Calculated properties

Task: estimate the r2SCAN+rVV10 result for a Cl atom (bonded to 3 Rh of the surface; one of 2 alike) of reacted Cl2 (split into 2 × Cl (on Rh)) on bare Rh(111) (coverage 1.01 per nm²) (remark: other products may be lower).
Answer: shortest bond length Cl-Rh (to the surface) 2.42 Å, longest bond length Cl-Rh (to the surface) 2.44 Å and height above the adsorbate-free surface's top heavy atom 1.9 Å